At the HSE06 level, an O vacancy with added NH near the interface of amorphous HfO2 on amorphous In2O3 (0.0 Å into the amorphous HfO2 from interface 1) (remark: one site in one model; a lower state of another sort isn't counted; a lower structure may be missing; the passivant doesn't stay bonded at the defect; the defect moves or rebonds away from this site; includes a wider rearrangement of the stack; its depth differs with its charge; not checked against measurements) shows a binding energy (positive if bound) relative to a free NH radical (Fermi level at the VBM of amorphous In2O3) of 7.98 eV.